When BaGeIrO6 in P312 is calculated with r²SCAN and HSE06 (remark: signs depend on the cell's orientation), the piezoelectric constant d14 is 0.2 pC/N and the piezoelectric constant d22 is 3.0 pC/N. We ran r²SCAN+rVV10 and PBEsol+U on ZnMnTe2 in P-4m2 (remark: signs depend on the cell's orientation) and found that its piezoelectric constant d15 is 0.7 pC/N and its piezoelectric constant d31 is 1.6 pC/N. When ZnS in P3m1 is calculated with DFT (r2SCAN) (remark: signs depend on the cell's orientation), the piezoelectric constant d15 is 2.6 pC/N, the piezoelectric constant d22 is -0.4 pC/N, the piezoelectric constant d31 is 0.9 pC/N and the piezoelectric constant d33 is -1.6 pC/N. We ran DFT (r2SCAN) on Nd3WO6(BO3) in P6_3 (remark: signs depend on the cell's orientation) and found that its piezoelectric constant d14 is -3.0 pC/N, its piezoelectric constant d15 is 8.6 pC/N, its piezoelectric constant d31 is 0.9 pC/N and its piezoelectric constant d33 is 2.2 pC/N. When C6H15BrN3NaO3 in P31c is calculated with r²SCAN+rVV10 and r²SCAN (remark: signs depend on the cell's orientation), the piezoelectric constant d11 is -0.2 pC/N, the piezoelectric constant d15 is -3.2 pC/N, the piezoelectric constant d31 is 0.2 pC/N and the piezoelectric constant d33 is -0.1 pC/N. We ran DFT (r2SCAN) on HfZr3O8 in P1 (remark: signs depend on the cell's orientation) and found that its piezoelectric constant d31 is 0.0 pC/N, its piezoelectric constant d32 is -0.1 pC/N, its piezoelectric constant d33 is -0.1 pC/N, its piezoelectric constant d34 is 3.5 pC/N, its piezoelectric constant d35 is 0.1 pC/N and its piezoelectric constant d36 is 0.2 pC/N. We ran DFT (r2SCAN) on half-Heusler ErPdSb (remark: signs depend on the cell's orientation) and found that its piezoelectric constant d14 is 6.0 pC/N. We ran DFT (r2SCAN) on Sm3Si6N11 in P4bm (remark: signs depend on the cell's orientation) and found that its piezoelectric constant d15 is -6.5 pC/N, its piezoelectric constant d31 is -0.3 pC/N and its piezoelectric constant d33 is -4.7 pC/N. When NaYMgWO6 in P2_1 is calculated with DFT (r2SCAN) (remark: signs depend on the cell's orientation), the piezoelectric constant d14 is -0.1 pC/N, the piezoelectric constant d16 is 4.8 pC/N, the piezoelectric constant d21 is 1.9 pC/N, the piezoelectric constant d22 is 0.7 pC/N, the piezoelectric constant d23 is 0.9 pC/N and the piezoelectric constant d25 is -2.2 pC/N. When MnGaAlSe4 in I-4 is calculated with r²SCAN+rVV10 and HSE06 (remark: signs depend on the cell's orientation), the piezoelectric constant d14 is 2.6 pC/N, the piezoelectric constant d15 is 0.3 pC/N, the piezoelectric constant d31 is -0.9 pC/N and the piezoelectric constant d36 is 5.8 pC/N. We ran DFT (r2SCAN) on Cd4OS3 in Pmn2_1 (remark: signs depend on the cell's orientation) and found that its piezoelectric constant d15 is 17.5 pC/N, its piezoelectric constant d24 is 17.9 pC/N, its piezoelectric constant d31 is 6.8 pC/N, its piezoelectric constant d32 is 7.4 pC/N and its piezoelectric constant d33 is -14.1 pC/N. When SrS3 in P-421m is calculated with DFT (r2SCAN) (remark: signs depend on the cell's orientation), the piezoelectric constant d14 is -17.1 pC/N and the piezoelectric constant d36 is -9.7 pC/N.